## rhombohedral Ni3Au (R-3m, No. 166), sheared by +1.5% between the [1-100] and [11-20] axes
SevenNet-l3i5 (machine-learned potential) results
energy relative to the unstrained cell: 0.549 meV/atom
shear stress: 0.892 GPa

## orthorhombic HfTiN (Pmn21, No. 31), +2.4% [010] uniaxial strain
MACE-MPA-0 (machine-learned potential) results
energy relative to the unstrained cell: 5.310 meV/atom
uniaxial stress, positive in tension: 5.292 GPa

## niobium diselenide, sheet, in-plane uniaxial ε = +1.5%, ⊥ shortest lattice translation
MACE-MPA-0 (machine-learned potential) results
energy relative to the unstrained cell: 1.665 meV/atom
uniaxial stress, positive in tension: 1.011 N/m

## rhombohedral Bi2Te2Se (R-3m, No. 166), -4.5% biaxial strain parallel to (0001), zero out-of-plane strain
PBE+D3(BJ) results
energy relative to the unstrained cell: 44.61 meV/atom
mean in-plane stress, positive in tension: -5.517 GPa

## orthorhombic LaScAl2O6 (Imm2, No. 44), +0.5% [001] uniaxial strain
r2SCAN results
energy relative to the unstrained cell: 0.236 meV/atom
uniaxial stress, positive in tension: 1.729 GPa

## InGa3P4 (R3m), -1.2% uniaxial strain along [1-100]
GFN1-xTB (tight binding) results
energy relative to the unstrained cell: 1.006 meV/atom
uniaxial stress, positive in tension: -1.162 GPa

## orthorhombic GeSi5 (Imm2, No. 44), +2% [001] uniaxial strain
PBEsol results
energy relative to the unstrained cell: 2.991 meV/atom
uniaxial stress, positive in tension: 2.384 GPa

## monoclinic RhCu3Al8 (C2, No. 5), biaxial ε_∥ = -1.2%, (001) plane
MACE-MPA-0 (machine-learned potential) results
energy relative to the unstrained cell: 2.349 meV/atom
mean in-plane stress, positive in tension: -2.096 GPa

## orthorhombic MgSnO2 (Imma, No. 74), +1.5% [010] uniaxial strain, lateral dimensions fixed
PBE+D3(BJ) results
energy relative to the unstrained cell: 2.501 meV/atom
uniaxial stress, positive in tension: 3.238 GPa

## CeCu2SiGe (I4mm), +0.8% biaxial strain in the (100) plane
PET-OMat-S (machine-learned potential) results
energy relative to the unstrained cell: 1.406 meV/atom
mean in-plane stress, positive in tension: 1.630 GPa

## Pb2BiTaO6 (Amm2), -2.25% biaxial strain in the (001) plane
PBEsol results
energy relative to the unstrained cell: 7.025 meV/atom
mean in-plane stress, positive in tension: -2.978 GPa

## tetragonal Al2PSb (P-4m2, No. 115), +2.4% [100] uniaxial strain
rev-vdW-DF2 results
energy relative to the unstrained cell: 4.184 meV/atom
uniaxial stress, positive in tension: 2.215 GPa

## trigonal MgCd2PAs (P3m1, No. 156), +3.6% [11-20] uniaxial strain
PBE+D3(BJ) results
energy relative to the unstrained cell: 4.827 meV/atom
uniaxial stress, positive in tension: 1.850 GPa

## gallium nitride, +1.5% [11-20] uniaxial strain, lateral dimensions fixed
PBEsol results
energy relative to the unstrained cell: 2.714 meV/atom
uniaxial stress, positive in tension: 4.991 GPa

## WMo2 (C2/m), +2% biaxial strain in the (001) plane
EAM (force field) results
energy relative to the unstrained cell: 18.37 meV/atom
mean in-plane stress, positive in tension: 8.993 GPa

## tetragonal CoNiSi4 (P4/nmm, No. 129), sheared by +3.6% between the [001] and [100] axes
PET-OMat-S (machine-learned potential) results
energy relative to the unstrained cell: 3.287 meV/atom
shear stress: 2.284 GPa

## CaSrTi2O6 (Pmm2), -1.5% biaxial strain in the (001) plane
PBE results
energy relative to the unstrained cell: 2.640 meV/atom
mean in-plane stress, positive in tension: -1.732 GPa

## orthorhombic HfNb3N4 (Pmm2, No. 25), biaxial ε_∥ = +1.5%, (010) plane
PET-MAD-S 1.6 (machine-learned potential) results
energy relative to the unstrained cell: 8.836 meV/atom
mean in-plane stress, positive in tension: 8.623 GPa

## rhombohedral antimony (R-3m, No. 166), +1.5% [11-20] uniaxial strain, lateral dimensions fixed
PBE results
energy relative to the unstrained cell: 1.919 meV/atom
uniaxial stress, positive in tension: 1.277 GPa

## hexagonal Sr2TlAsI2 (P-6m2, No. 187), +2.25% biaxial strain parallel to (0001), zero out-of-plane strain
PBE results
energy relative to the unstrained cell: 6.068 meV/atom
mean in-plane stress, positive in tension: 1.121 GPa

## ZrSnSe4, sheet, in-plane uniaxial ε = +4.8%, ⊥ shortest lattice translation
PET-MAD-S 1.6 (machine-learned potential) results
energy relative to the unstrained cell: 15.13 meV/atom
uniaxial stress, positive in tension: 2.350 N/m

## Li2HfWO6 (R3), +4.5% shear strain between [0001] and [1-100]
PBE results
energy relative to the unstrained cell: 5.814 meV/atom
shear stress: 3.681 GPa

## NaLaRu2O6 (I-42m), +1.6% biaxial strain in the (001) plane
SevenNet-0 (machine-learned potential) results
energy relative to the unstrained cell: 2.939 meV/atom
mean in-plane stress, positive in tension: 2.379 GPa

## Pb2GeSi5 (Cmm2), -0.8% uniaxial strain along [001]
PBE results
energy relative to the unstrained cell: 0.350 meV/atom
uniaxial stress, positive in tension: -0.553 GPa

## fluorite calcium fluoride, biaxial ε_∥ = -1.2%, (001) plane
PET-OMat-S+D3(BJ) (machine-learned potential) results
energy relative to the unstrained cell: 2.240 meV/atom
mean in-plane stress, positive in tension: -2.219 GPa

## monoclinic Al2PCl2Br (P2/m, No. 10), sheared by +1.5% between the [001] and [010] axes
PET-OMat-S+D3(BJ) (machine-learned potential) results
energy relative to the unstrained cell: 0.171 meV/atom
shear stress: 0.137 GPa

## tetragonal Pb2HfTiO6 (P4mm, No. 99), +1% [001] uniaxial strain
MACE-MPA-0+D3(BJ) (machine-learned potential) results
energy relative to the unstrained cell: 0.396 meV/atom
uniaxial stress, positive in tension: 0.885 GPa

## BiNbSe4, sheet, uniaxially strained in-plane by +1.5%, normal to a shortest lattice vector, remaining dimensions unchanged
SevenNet-l3i5 (machine-learned potential) results
energy relative to the unstrained cell: 1.234 meV/atom
uniaxial stress, positive in tension: 0.588 N/m

## BaTiO3 (Amm2), +3% uniaxial strain along [010]
PBE results
energy relative to the unstrained cell: 5.113 meV/atom
uniaxial stress, positive in tension: 4.148 GPa

## monoclinic BeGa2O4 (P21/m, No. 11), +3.6% biaxial strain parallel to (001), zero out-of-plane strain
PBE results
energy relative to the unstrained cell: 28.03 meV/atom
mean in-plane stress, positive in tension: 10.00 GPa

## CsCl-type SiRu (Pm-3m), +0.8% biaxial strain in the (001) plane
PET-OMat-S (machine-learned potential) results
energy relative to the unstrained cell: 2.718 meV/atom
mean in-plane stress, positive in tension: 4.284 GPa

## hexagonal LuGaO3 (P63/mmc, No. 194), biaxial ε_∥ = -0.5%, (0001) plane
PBE results
energy relative to the unstrained cell: 0.564 meV/atom
mean in-plane stress, positive in tension: -1.251 GPa